Calculations on TiNb2 (space group #65) with DFT-LDA yield a density of electronic states g(E) within roughly 0.2 eV on either side of the Fermi level of 1.648 states/eV per atom.
With PBEsol+SOC, we obtain for Ba2IrZnO6 (space group #225) (pressure: 12 GPa) (remark: not the ground state) a density of electronic states g(E) within roughly 0.2 eV on either side of the Fermi level of 0.625 states/eV per atom and a maximum spin magnetic moment on a single atom of 0.000 Bohr magnetons.
With r2SCAN+rVV10, we obtain for BaCrF6 (space group #166) (pressure: 4 GPa) (remark: doubtful: the run may have ended in a false, metastable or unconverged electronic or spin state) a density of electronic states g(E) within roughly 0.2 eV on either side of the Fermi level of 0.614 states/eV per atom.
Calculations on Li3Zn (space group #139) (keeping the Pd3Zn lattice) with WC yield a density of electronic states g(E) within roughly 0.2 eV on either side of the Fermi level of 0.367 states/eV per atom and a ⟨vF⟩ of 8.509 10⁵ m/s.
Calculations on ordered CdSe0.2Te0.8 (space group #166) with optB86b-vdW yield a density of electronic states g(E) within roughly 0.2 eV on either side of the Fermi level of 0.400 states/eV per atom.
Calculations on Nb5In (space group #123) with rev-vdW-DF2 yield a density of electronic states g(E) within roughly 0.2 eV on either side of the Fermi level of 0.773 states/eV per atom.
With MS-B86bl, we obtain for CrPt5 (space group P4/mmm) a density of electronic states g(E) within roughly 0.2 eV on either side of the Fermi level of 1.229 states/eV per atom, a spin polarization near the Fermi level of 16.30 % and a maximum spin magnetic moment on a single atom of 2.653 Bohr magnetons.
With r2SCAN meta-GGA, we obtain for TiW2RuN4 (space group P-3m1) a density of electronic states g(E) within roughly 0.2 eV on either side of the Fermi level of 0.614 states/eV per atom.
Calculations on 2H-TaSe2 (space group P63/mmc) (-0.8% uniaxial strain along [1-100]) with rev-vdW-DF2 yield a density of electronic states g(E) within roughly 0.2 eV on either side of the Fermi level of 0.833 states/eV per atom, an energy difference ΔE with respect to the unstrained lattice of 0.599 meV per atom and a uniaxial normal stress (compression negative) of -1.073 GPa.
With DFT-LDA, we obtain for VMoSi2 (space group #25) (keeping the TiMoSi2 lattice) a density of electronic states g(E) within roughly 0.2 eV on either side of the Fermi level of 0.770 states/eV per atom and a ⟨vF⟩ of 4.092 10⁵ m/s.
With DFT (PBEsol), we obtain for BePbSb2 (space group #122) (+1% equibiaxial strain in (100)) a density of electronic states g(E) within roughly 0.2 eV on either side of the Fermi level of 0.150 states/eV per atom, an energy difference ΔE with respect to the unstrained lattice of 1.112 meV per atom and an average in-plane stress (tensile positive) of 0.639 GPa.
Calculations on Zr2Ru3PdSi3 (space group #38) with DFT (PBEsol) yield a density of electronic states g(E) within roughly 0.2 eV on either side of the Fermi level of 0.674 states/eV per atom, a Voigt–Reuss–Hill shear modulus of 77.80 GPa, a Hill-averaged Young's modulus of 208.1 GPa, a Poisson's ratio (Hill) of 0.338, a polycrystalline P-wave velocity of 6.158 km/s and a polycrystalline transverse sound velocity of 3.050 km/s.
Calculations on Ta3C2 (space group R-3m) with DFT (PBEsol) yield a density of electronic states g(E) within roughly 0.2 eV on either side of the Fermi level of 0.291 states/eV per atom, a Drude plasma energy ħω_p averaged over directions of 5.129 eV, a ħω_p,ab of 4.404 eV, a c-axis unscreened plasma energy of 6.335 eV, a direction-averaged ρλ of 13.25 10⁻¹⁶ Ω m² and an in-plane ρ0 × λ (⊥ c) of 17.07 10⁻¹⁶ Ω m².
With WC, we obtain for YCo2Ge2 (space group I4/mmm) (-1.5% biaxial strain in the (001) plane) a density of electronic states g(E) within roughly 0.2 eV on either side of the Fermi level of 0.547 states/eV per atom.
Calculations on Cd2SnSiAs4 (space group I-42m) (+2.4% uniaxial strain along [100]) with BEEF-vdW yield a density of electronic states g(E) within roughly 0.2 eV on either side of the Fermi level of 0.153 states/eV per atom, an energy difference ΔE with respect to the unstrained lattice of 1.814 meV per atom and a uniaxial normal stress (compression negative) of 0.947 GPa.
With r2SCAN meta-GGA, we obtain for CaIrSn3 (space group #107) a density of electronic states g(E) within roughly 0.2 eV on either side of the Fermi level of 0.360 states/eV per atom, a Drude plasma energy ħω_p averaged over directions of 3.769 eV, a ħω_p,ab of 3.335 eV, a c-axis unscreened plasma energy of 4.515 eV, a direction-averaged ρλ of 22.88 10⁻¹⁶ Ω m² and an in-plane ρ0 × λ (⊥ c) of 28.62 10⁻¹⁶ Ω m².